Simulation summary

YAg6Sn6 (space group Immm)
functional: r²SCAN
electric field gradient Vzz at Y: 3.18 ×10²¹ V/m²
Y quadrupolar asymmetry parameter ηQ: 0.05

Nb3AsN (space group Cmcm)
functional: r²SCAN
unscreened Drude ħω_p: 3.76 eV
lowest bare plasma energy over all polarisations: 3.13 eV
lowest plasmon energy: 20.79 eV
localised surface plasmon Q factor (−ε1/ε2) for 633 nm light: 0.12
solar absorptivity of the opaque material: 37 %
VLT (10 nm film): 20 %

ordered Cs0.25Rb0.75H (space group I4/mmm)
functional: r2SCAN+rVV10
electric field gradient Vzz at Cs: 3.47 ×10²¹ V/m²
Cs quadrupolar asymmetry parameter ηQ: 0.00
magnitude of CQ(Cs): 0.288 MHz
maximum cesium nuclear quadrupole resonance (NQR) frequency: 0.062 MHz

C8H8N2O (space group P-1)
functional: r2SCAN+rVV10
electron effective mass m*: 2.50 m0